DFT results

DFT (LDA) predicts that a neutral S vacancy (site 5 of 8) in Hf2ZrNbS8 in Pm (24-atom cell, from the pure elements) (remark: doubtful: it includes the strain energy of another functional's geometry) has a formation energy of 3.90 eV.

DFT-PBEsol predicts that an antimony atom occupying a tellurium lattice site in NaInSeTe in No. 9 (1 of 8 replaced) has an average distance from the impurity site to the 4 nearest atoms of 3.012 angstrom and a relative variation of the volume per atom of -3.635 %.